compound & case & theory & remark & result \\
\hline
amorphous SiO2 carrying 2.1 O-bound trimethylsilyl groups and 2.1 OH on each square nanometer & etch step (*O)3Si(OH) + HF(g) + H2O(g) → (*O)2SiF(OH) + *OH + H2O(g) (HF breaking the Si-O back bond, with H2O as the proton's relay), at the Si atom initially coordinated to four O atoms at 1.60, 1.61, 1.62 and 1.65 Å, breaking the 1.61 Å bond, 1.45 nm² supercell & transition-state theory on RPBE//r²SCAN+rVV10 & r2SCAN+rVV10 missed its lab check on barriers; a higher saddle may lie on the way; a lower path may exist; one patch of a glass that a learned potential made; one site of one small amorphous model; the products lie above the transition state & log10 of the rate constant of crossing the barrier in s⁻¹ (from the adsorbed state, 25 °C) -18.8; log10 of the rate constant of crossing the barrier in s⁻¹ (from the adsorbed state, 250 °C) -5.0; log10 of the rate constant of crossing the barrier in s⁻¹ (from the adsorbed state, 600 °C) 2.4 \\
clean Ge(001)-(2×1) apart from the reaction site & reaction NH* → N* + H* (decomposition of an adsorbed fragment; the group's H moves to a surface Ge atom that is bonded to its site) bridging neighbouring atoms of two dimers in one row (Ge and Ge), surface supercell of 2.56 nm² & transition-state theory on HSE06-D3(BJ)//r²SCAN+rVV10 & r2SCAN+rVV10 missed its lab check on barriers; the surface rearranged as it relaxed & log10 of the rate constant of crossing the barrier in s⁻¹ (300 °C) -8.5; log10 of the rate constant of crossing the barrier in s⁻¹ (400 °C) -5.3; log10 of the rate constant of crossing the barrier in s⁻¹ (500 °C) -2.9 \\